[r2SCAN+rVV10 with HSE06 band edges] hexagonal LaGa2(0001) on an orthorhombic YScO3(110) substrate (remark: this method failed a lab check: a barrier's change between two metals on one substrate): n-type Schottky barrier = 2.10 eV, p-type Schottky barrier = 4.20 eV
[r2SCAN with HSE06 band edges] VB on GaN(10-10) (remark: this method failed its lab check): n-type Schottky barrier = 1.03 eV, p-type Schottky barrier = 2.13 eV
[r2SCAN+rVV10 with HSE06 band edges] cubic Ta(110) on a rhombohedral LaAlO3(10-14) substrate (remark: this method failed a lab check: a barrier's change between two metals on one substrate): n-type Schottky barrier = 0.92 eV, p-type Schottky barrier = 4.32 eV
[r2SCAN with HSE06 band edges] HfGa3/AlGaN2(10-10) interface (remark: this method failed its lab check): n-type Schottky barrier = 1.26 eV, p-type Schottky barrier = 2.92 eV
[r2SCAN+rVV10 with HSE06 band edges] hexagonal La(0001) on a monoclinic Ba2ZnO3(001) substrate (remark: this method failed a lab check: a barrier's change between two metals on one substrate): n-type Schottky barrier = 0.17 eV, p-type Schottky barrier = 4.30 eV
[r2SCAN+rVV10 with HSE06 band edges] Fm-3m NdSe(100) on P-4m2 HgCdTe2(001) [zincblende (100)] (remark: this method failed a lab check: a barrier's change between two metals on one substrate; 4f levels left out): n-type Schottky barrier = -0.57 eV, p-type Schottky barrier = 1.00 eV
[r2SCAN+rVV10 with HSE06 band edges] orthorhombic Fe3Al2Si4(010) on an orthorhombic Sr3GeO(100) substrate (remark: this method failed a lab check: a barrier's change between two metals on one substrate): n-type Schottky barrier = 0.86 eV, p-type Schottky barrier = -0.20 eV
[r2SCAN+rVV10 with HSE06 band edges] Pm-3m MgPd(110) on P63/mmc MoS2(0001) (remark: this method failed a lab check: a barrier's change between two metals on one substrate): n-type Schottky barrier = 0.53 eV, p-type Schottky barrier = 0.92 eV